| Formula | Case | Functional | Remark | Q_Bader of Hf (ground state) [e] | q_Bader(Hf) with the core hole (hole charge included) [e] | max–min spread in initial-state Hf 4f7/2 chemical shifts among like atoms [eV] |
|---|---|---|---|---|---|---|
| clean monoclinic HfO2(-111) surface | surface Hf atom (bonded to 6 O, and to O of the adsorbate; 1.1 Å below the adsorbate-free surface's top heavy atom; one of 3 alike) beside the adsorbed product of the step Ti(OiPr)4 → Ti(OiPr)3* + OiPr*, surface coverage 0.76 nm⁻² | r2SCAN on r2SCAN+rVV10 geometries | the product may have lower forms | 2.65 | 2.79 | 0.34 |